Computed values

Crystal  Symmetry  Case  Theory  Remark  Result
4H-SiC  -  Mg_Si-P_C pair, 4H polytype, charge 0, spin 1/2, on the quasi-cubic site of C and the quasi-cubic site of Si, about Cs symmetry, nucleus: Si with 3 C at 1.86 to 1.88 Å and 1 P at 2.15 Å, 5.21 Å from the atom with the most spin  r2SCAN on HSE06 geometries  -  net spin on the atom (in its Voronoi cell) 0.012 electrons
beta-Si3N4  P6_3/m, hexagonal  Al_Si-Al_Si pair, charge -1, spin 1/2, about Cs symmetry, nucleus: Si with 4 N at 1.69 to 1.75 Å, 4.32 Å from the atom with the most spin, mean of 2 alike  DD-PBE0 on HSE06 geometries  -  net spin on the atom (in its Voronoi cell) 0.000 electrons
m-HfO2  -  C_O-Zr_Hf pair, charge +3, spin 1/2, on the O site with 3 Hf at a mean 2.08 Å, about C1 symmetry, nucleus: Hf with 7 O at 2.07 to 2.20 Å, 2.91 Å from the atom with the most spin  r2SCAN on HSE06 geometries  -  net spin on the atom (in its Voronoi cell) 0.009 electrons
Si  -  Se_Si-Zn_Si pair, charge +1, spin 1/2, about Cs symmetry, nucleus: Si with 4 Si at 2.35 to 2.37 Å, 2.35 Å from the atom with the most spin, mean of 2 alike  HSE06  probably depends on the cell's size  net spin on the atom (in its Voronoi cell) 0.038 electrons; net s spin on the atom (in its PAW sphere) 0.001 electrons; net p spin on the atom (in its PAW sphere) 0.015 electrons; net d spin on the atom (in its PAW sphere) 0.003 electrons
diamond-cubic Ge  Fd-3m  Sn on Ge's site next to interstitial H, at the measured lattice, charge 0, spin 1/2, about C3v symmetry, nucleus: Ge with 4 Ge at 2.45 Å, 4.11 Å from the atom with the most spin, mean of 3 alike  r2SCAN on HSE06 geometries  this charge is never the stable one; sensitive to the k-mesh  net spin on the atom (in its Voronoi cell) 0.021 electrons
C  Fd-3m, cubic  B_C-N_C pair, charge -1, spin 1/2, about Cs symmetry, nucleus: C with 4 C at 1.48 to 1.55 Å, 1.48 Å from the atom with the most spin  r2SCAN on HSE06 geometries  -  net spin on the atom (in its Voronoi cell) -0.005 electrons
rutile SnO2  P4_2/mnm, tetragonal  Zn_Sn-Zn_Sn pair, charge -3, spin 1/2, about Cs symmetry, nucleus: Sn with 6 O at 2.00 to 2.08 Å, 4.66 Å from the atom with the most spin  PBEsol on HSE06 geometries  a mean over unlike nuclei or directions; another electronic state than HSE06's  net spin on the atom (in its Voronoi cell) 0.001 electrons
α-Al2O3  -  Rh_i, charge 0, spin 1/2, about C1 symmetry, nucleus: Rh with 5 O at 2.03 to 2.41 Å and 1 Al at 2.16 Å, part of the defect and with the most spin  DD-PBE0 on HSE06 geometries  -  net spin on the atom (in its Voronoi cell) 0.825 electrons